Relaxed structures from a DFT study of vanadium (V, which isn't a vacancy) on Al's site in InAl7N8 (Cm)

They can include metastable forms and reference structures, such as a clean host or a free molecule. Learned potentials proposed many of the starting structures, and made any amorphous part.

A periodic cell (Al27In4N32V, net moment 2 μB), relaxed in DD-RSH-CAM:
64
Lattice="-5.0701 6.3149 5.4776 5.0701 6.3149 -5.4776 -5.1002 6.3149 -5.4806" pbc="T T T"
Al -0.037 11.034 -8.201
N -0.736 9.474 -7.438
Al -2.629 9.491 -7.323
Al -2.522 12.632 -7.299
N -0.605 12.624 -7.287
Al -2.63 15.788 -7.301
N 1.931 6.312 -5.455
In 0 9.476 -5.49
N 2.11 9.471 -5.473
N -3.201 9.553 -5.496
In -5.093 12.631 -5.481
N -2.987 12.646 -5.471
Al -0.026 6.304 -5.445
Al -0.04 12.629 -5.433
Al -5.124 15.784 -5.434
N -3.172 15.776 -5.448
N -0.617 7.775 -4.468
V -2.588 7.903 -4.523
Al 2.544 7.895 -4.522
N -5.728 8.004 -4.466
N -5.763 10.949 -4.465
Al -2.552 11.077 -4.528
N -0.673 11.156 -4.468
Al -2.548 14.208 -4.521
N -5.759 14.315 -4.466
N -5.754 17.256 -4.465
N -3.189 4.721 -2.712
Al -0.024 4.758 -2.726
N 1.892 4.768 -2.723
Al -5.121 7.914 -2.701
Al -0.011 7.873 -2.716
N 1.906 7.877 -2.71
Al -5.107 11.028 -2.726
N -3.188 11.032 -2.713
Al -0.026 11.068 -2.726
Al -5.11 14.227 -2.725
N -3.193 14.228 -2.714
N -3.216 7.914 -2.621
N -0.72 6.315 -1.953
N -5.814 9.479 -1.952
N -0.723 12.63 -1.964
Al -2.506 3.157 -1.827
N -0.591 3.159 -1.823
Al -2.611 6.309 -1.8
Al -2.504 9.479 -1.798
N -0.583 9.472 -1.811
Al -7.589 12.614 -1.844
N -5.667 12.627 -1.822
Al -2.61 12.632 -1.831
Al -0.038 3.177 0.029
N -3.157 6.308 0.046
In -5.073 9.47 -0.006
N -2.968 9.48 0.027
N -8.063 12.564 -0.032
In 0 12.62 -0.014
Al -2.536 4.729 0.958
N -5.739 7.786 1.011
Al -2.535 7.897 0.961
Al -7.616 11.032 0.953
Al -2.53 11.054 0.959
N -5.738 11.155 1.009
N -3.181 4.743 2.755
Al -5.093 7.876 2.754
N -3.175 7.877 2.769

A periodic cell (Al27In4N32V, charge -1, net moment 3 μB), relaxed in DD-RSH-CAM with forces of up to 0.12 eV/Å left:
64
Lattice="-5.0701 6.3149 5.4776 5.0701 6.3149 -5.4776 -5.1002 6.3149 -5.4806" pbc="T T T"
Al -0.036 11.036 -8.2
N -0.739 9.477 -7.441
Al -2.642 9.499 -7.31
Al -2.524 12.631 -7.288
N -0.615 12.617 -7.282
Al -2.636 15.792 -7.296
N 1.95 6.302 -5.463
In -0.026 9.454 -5.48
N 2.105 9.471 -5.483
N -3.256 9.651 -5.548
In -5.088 12.627 -5.48
N -2.985 12.656 -5.461
Al -0.02 6.3 -5.449
Al -0.043 12.623 -5.433
Al -5.121 15.785 -5.43
N -3.173 15.758 -5.441
N -0.52 7.747 -4.464
V -2.611 7.908 -4.496
Al 2.536 7.895 -4.526
N -5.724 8.006 -4.464
N -5.779 10.955 -4.463
Al -2.563 11.057 -4.538
N -0.68 11.155 -4.472
Al -2.546 14.206 -4.522
N -5.759 14.313 -4.466
N -5.745 17.264 -4.465
N -3.188 4.728 -2.713
Al -0.023 4.762 -2.732
N 1.893 4.782 -2.733
Al -5.123 7.92 -2.683
Al 0 7.87 -2.724
N 1.923 7.875 -2.698
Al -5.108 11.027 -2.731
N -3.192 11.038 -2.712
Al -0.03 11.063 -2.731
Al -5.112 14.229 -2.724
N -3.192 14.23 -2.716
N -3.262 7.933 -2.493
N -0.72 12.631 -1.969
N -0.724 6.314 -1.948
N -5.828 9.491 -1.946
Al -7.585 12.602 -1.856
Al -2.51 3.163 -1.83
N -0.603 3.16 -1.837
Al -2.622 6.326 -1.786
Al -2.503 9.476 -1.799
N -0.574 9.471 -1.802
N -5.657 12.625 -1.836
Al -2.604 12.63 -1.831
N -8.058 12.473 -0.102
Al -0.037 3.191 0.02
In -5.054 9.466 -0.014
N -2.952 9.494 0.041
In -10.138 12.627 -0.022
N -3.161 6.303 0.062
Al -7.612 11.027 0.935
Al -2.546 4.721 0.952
N -5.735 7.788 1.008
Al -2.536 7.902 0.962
N -5.732 11.142 1.004
Al -2.518 11.061 0.961
N -3.192 4.729 2.734
Al -5.09 7.877 2.752
N -3.175 7.878 2.764

A periodic cell (Al27In4N32V, charge -2, net moment 4 μB), relaxed in DD-RSH-CAM:
64
Lattice="-5.0701 6.3149 5.4776 5.0701 6.3149 -5.4776 -5.1002 6.3149 -5.4806" pbc="T T T"
Al -0.031 11.058 -8.219
N -0.736 9.487 -7.465
Al -2.635 9.509 -7.312
Al -2.526 12.637 -7.283
N -0.616 12.621 -7.269
Al -2.633 15.789 -7.292
N -3.229 9.699 -5.551
Al -0.07 6.287 -5.451
N 1.91 6.302 -5.466
In -4.985 6.434 -5.45
In -0.081 9.458 -5.482
N 2.042 9.483 -5.499
In -5.084 12.621 -5.475
N -2.981 12.666 -5.453
Al -5.112 9.447 -5.433
Al -0.031 12.625 -5.426
N -3.171 15.734 -5.434
Al -5.117 15.811 -5.436
V -2.701 7.804 -4.619
N -0.541 7.743 -4.465
Al 2.433 7.907 -4.51
N -5.773 10.945 -4.47
Al -2.554 11.075 -4.528
N -0.675 11.167 -4.457
Al -2.532 14.202 -4.512
N -5.745 14.327 -4.477
N -5.724 17.311 -4.492
N -5.906 8.074 -4.39
N -3.183 4.724 -2.719
Al -0.012 4.755 -2.713
N 1.905 4.787 -2.737
Al -5.126 7.926 -2.705
Al -0.036 7.867 -2.723
N 1.874 7.873 -2.664
Al -5.1 11.023 -2.738
N -3.186 11.042 -2.708
Al -0.026 11.069 -2.715
Al -5.097 14.237 -2.735
N -3.18 14.23 -2.711
N -3.265 7.944 -2.498
N -0.73 6.307 -1.941
N -5.821 9.501 -1.922
Al -7.556 12.578 -1.898
N -5.633 12.631 -1.87
N -0.713 12.619 -1.931
Al -2.514 3.164 -1.819
N -0.602 3.159 -1.821
Al -2.626 6.338 -1.809
Al -2.503 9.472 -1.809
N -0.58 9.475 -1.805
Al -2.598 12.629 -1.811
N -7.922 12.351 -0.16
In -5.03 9.451 -0.003
N -2.932 9.503 0.042
N -3.152 6.306 0.054
Al -2.545 4.705 0.934
Al -7.577 10.978 0.943
Al -2.504 11.087 0.95
N -5.72 7.781 1.031
Al -2.52 7.906 0.954
N -5.702 11.112 1.031
N -3.189 4.714 2.711
Al -5.081 7.866 2.792
N -3.159 7.877 2.756

A periodic cell (Al27In4N32V, charge -4, net moment 4 μB), relaxed in DD-RSH-CAM with forces of up to 0.13 eV/Å left:
64
Lattice="-5.0701 6.3149 5.4776 5.0701 6.3149 -5.4776 -5.1002 6.3149 -5.4806" pbc="T T T"
Al -0.04 11.065 -8.233
N -0.745 9.483 -7.477
Al -2.631 9.485 -7.298
Al -2.531 12.649 -7.262
N -0.627 12.63 -7.263
Al -2.638 15.846 -7.269
N 1.871 6.303 -5.465
In -0.112 9.43 -5.491
N 2.01 9.465 -5.483
N -3.209 9.661 -5.536
In -4.964 6.458 -5.423
Al -5.095 9.384 -5.411
In -5.092 12.622 -5.447
Al -0.016 12.623 -5.436
N -2.985 12.675 -5.432
N -3.181 15.795 -5.411
Al -5.125 15.86 -5.446
V -2.716 7.616 -4.555
Al 2.377 7.888 -4.494
N -5.774 10.912 -4.502
Al -2.55 11.064 -4.532
N -0.673 11.165 -4.478
Al -2.522 14.235 -4.509
N -5.749 14.366 -4.525
N -5.785 17.307 -4.483
N -0.509 7.759 -4.424
N -5.98 8.09 -4.359
Al -5.087 11.026 -2.778
Al -5.065 14.278 -2.796
N 1.92 4.788 -2.689
Al -5.15 7.934 -2.714
Al -0.037 7.866 -2.696
N -3.184 11.03 -2.726
Al -0.05 11.089 -2.723
N -3.161 14.25 -2.724
N -3.213 4.651 -2.645
Al 0.014 4.728 -2.634
N 1.866 7.892 -2.614
N -3.31 7.991 -2.45
N -5.547 12.671 -2.074
Al -7.497 12.617 -1.991
N -0.78 12.609 -1.95
Al -2.631 6.339 -1.91
N -0.719 6.302 -1.91
N -5.833 9.532 -1.92
Al -2.511 3.14 -1.784
N -0.596 3.119 -1.771
Al -2.517 9.493 -1.802
N -0.59 9.494 -1.808
Al -2.653 12.629 -1.802
N -7.291 12.287 -0.294
N -3.139 6.306 0.024
In -5.044 9.461 -0.002
N -2.948 9.522 0.038
Al -5.453 12.555 0.002
Al -2.552 4.691 0.91
Al -2.524 7.923 0.914
N -5.714 7.771 1.022
Al -7.559 11.093 1.015
Al -2.554 11.113 0.953
N -5.65 11.024 1.16
N -3.21 4.74 2.686
N -3.165 7.894 2.705
Al -5.088 7.839 2.809

A periodic cell (Al27In4N32V, charge -3, net moment 3 μB), relaxed in DD-RSH-CAM with forces of up to 0.14 eV/Å left:
64
Lattice="-5.0701 6.3149 5.4776 5.0701 6.3149 -5.4776 -5.1002 6.3149 -5.4806" pbc="T T T"
Al -0.04 11.071 -8.239
N -0.738 9.492 -7.475
Al -2.634 9.501 -7.304
Al -2.526 12.645 -7.272
N -0.618 12.626 -7.262
Al -2.632 15.809 -7.287
In -0.1 9.448 -5.489
N 2.015 9.493 -5.502
N -3.232 9.672 -5.533
In -5.092 12.624 -5.458
In -4.997 6.477 -5.442
Al -5.124 9.411 -5.415
Al -0.03 12.621 -5.423
N -2.987 12.669 -5.443
N -3.175 15.768 -5.43
V -2.69 7.707 -4.662
Al 2.372 7.897 -4.507
N -5.783 10.932 -4.489
Al -2.558 11.069 -4.528
N -0.679 11.164 -4.464
Al -2.529 14.215 -4.51
N -5.743 14.356 -4.51
N -5.771 17.319 -4.493
N -0.517 7.767 -4.429
N -5.989 8.102 -4.362
Al -5.094 11.023 -2.766
Al -5.079 14.263 -2.776
N -3.187 4.727 -2.717
Al 0.015 4.728 -2.652
N 1.919 4.789 -2.704
Al -5.147 7.928 -2.722
Al -0.035 7.869 -2.701
N -3.191 11.022 -2.723
Al -0.052 11.085 -2.708
N -3.175 14.258 -2.723
N 1.862 7.88 -2.629
N -3.279 7.941 -2.519
N -5.575 12.654 -2.017
N -0.732 6.301 -1.925
N -5.822 9.516 -1.918
Al -7.508 12.601 -1.924
N -0.787 12.613 -1.947
N -0.604 3.133 -1.783
Al -2.515 3.17 -1.809
Al -2.632 6.342 -1.82
Al -2.513 9.468 -1.822
N -0.591 9.483 -1.808
Al -2.66 12.629 -1.803
N -7.319 12.358 -0.17
In -5.018 9.429 -0.007
N -2.931 9.501 0.027
Al -0.031 9.536 0.033
Al -5.388 12.555 0.017
N -3.22 12.615 0.01
N -3.15 6.31 0.053
Al -2.554 4.7 0.937
Al -2.516 7.918 0.944
Al -2.551 11.106 0.943
N -5.721 7.767 1.033
Al -7.517 10.982 0.966
N -5.637 11.005 1.13
N -3.204 4.737 2.725
N -3.16 7.886 2.738
Al -5.092 7.844 2.812
